GW (G₀W₀@r²SCAN) gives Cd2 Pb4 S3 Se3 (C2/m, no. 12) (uniaxial strain ε = +0.75% along [010]) a calculated VBM–CBM gap of 1.0 eV. HSE06+D3(BJ) gives Hf1 S3 Se5 V3 (Pm, no. 6) a calculated VBM–CBM gap of 0.0 eV. HSE06 predicts that Pb4CdSTe4 (R-3m) (at 8 GPa) has a calculated VBM–CBM gap of 0.5 eV. PBEsol+SOC gives MnPd5 (P-62m) (+6.75% shear strain between [1-100] and [11-20]) (remark: not the ground state) a calculated VBM–CBM gap of 0.0 eV. HSE06 gives Al1 In1 N4 Sc2 (Pm, no. 6) (uniaxial strain ε = -1% along [010]) a calculated VBM–CBM gap of 3.0 eV. PBEsol gives Al2 Mo1 Nb4 W5 (Cm, no. 8) a calculated VBM–CBM gap of 0.0 eV. LDA gives Cu1 Nb6 Ni2 Pt3 (C2/m, no. 12) (at 5 gigapascals) a calculated VBM–CBM gap of 0.0 eV. PBEsol+U predicts that Cs2CuAuO4 (Amm2) has a calculated VBM–CBM gap of 0.8 eV. r²SCAN+SOC predicts that Bi1 Cu2 Hg1 (Pmmn, no. 59) has a calculated VBM–CBM gap of 0.0 eV. HSE06 predicts that Cs4AuHCl2 (P2/m) (+0.5% uniaxial strain along [010]) has a calculated VBM–CBM gap of 3.3 eV. r²SCAN+D3(BJ)-ATM+SOC predicts that Mo2 Nb1 Ta3 W6 (Immm, no. 71) has a calculated VBM–CBM gap of 0.0 eV. HSE06 gives Hg4 S2 Se1 Te1 (Cm, no. 8) a calculated VBM–CBM gap of 0.0 eV. HSE06 predicts that Al5P4Sb (R3m) (-0.5% biaxial strain in the (0001) plane) has a calculated VBM–CBM gap of 0.5 eV. optB86b-vdW predicts that Cl3 Li1 Pb1 (Pm, no. 6) has a calculated VBM–CBM gap of 3.3 eV. M05-2X gives CaZrO3 (R-3c) a calculated VBM–CBM gap of 8.9 eV. optB88-vdW predicts that Cd1 O4 P1 Rb1 (I4̄, no. 82) has a calculated VBM–CBM gap of 3.0 eV.